Computed values

Task: estimate the r²SCAN result for Mg replacing Al in AlN (charge -1, atom: Al with 4 N at 1.84 to 1.91 Å, 3.1 Å from the defect).
Answer: Al Bader charge q (ground state) 2.40 e and shift in the QTAIM atomic charge of Al from its value in the defect-free crystal 0.00 e

Q: What does r²SCAN give for F replacing O in corundum (Al2O3) (charge -1, atom: Al with 4 O at 1.86 to 2.42 Å and 1 F at 1.91 Å, 1.5 Å from the defect)?
A: The Al Bader charge q (ground state) is 1.84 e and the shift in the QTAIM atomic charge of Al from its value in the defect-free crystal is -0.67 e.